TiN(100) (clean surface), surface Ti atom (bonded to 5 N, and to N of the adsorbate; level with the adsorbate-free surface's top heavy atom; one of 3 alike) beside intact adsorbed HfCp(NMe2)3, surface concentration Γ = 0.86 nm⁻² by r2SCAN+rVV10 -> min. Ti-N bond distance 2.10 angstrom, longest Ti–N bond 2.16 angstrom, surface–adsorbate Ti–N bond length 2.27 angstrom
bare amorphous InGaZnO4, Ti atom (in C6H18N3Ti; bonded to 3 N, and to O of the surface) of reacted Ti(NMe2)4 (split into C6H18N3Ti (on O and Zn) and C2H6N (on Ga)), coverage 0.86 per nm² by r2SCAN+rVV10 (remark: one small patch, and a learned potential made the glass; other products may be lower) -> min. Ti-N bond distance 1.88 angstrom, longest Ti–N bond 2.03 angstrom, d(Ti–O_surf) 1.75 angstrom, z − z(top heavy atom of the adsorbate-free surface) 1.1 angstrom
β-Si3N4(0001) with 6.0 NH2 and 6.0 NH per nm², Ti atom (in C6H23HfN6Ti; bonded to 5 N) of the adsorbed product of the step Hf-N-H* + Ti(NMe2)4 → Hf-N-Ti(NMe2)3* + HNMe2 (earlier: HfCl4 binds at N-H and loses Cl as HCl, then NH3 replaces the grafted group's Cl with NH2, releasing HCl (three times)), coverage 0.67 per nm² by r2SCAN+rVV10 (remark: the product may have lower forms) -> min. Ti-N bond distance 1.94 angstrom, longest Ti–N bond 2.38 angstrom, z − z(top heavy atom of the adsorbate-free surface) 3.1 angstrom
(0001) surface of ruthenium with every fcc hollow occupied by one hydrogen atom, Ti atom (in C8H25N4Ti, which has no bond to the surface; bonded to 4 N) of reacted Ti(NMe2)4 (turned into C8H25N4Ti (with H from the slab, with no bond to the surface)), surface concentration Γ = 0.99 nm⁻² by r2SCAN+rVV10 (remark: other products may be lower) -> min. Ti-N bond distance 1.86 angstrom, longest Ti–N bond 2.17 angstrom, z − z(top heavy atom of the adsorbate-free surface) 4.7 angstrom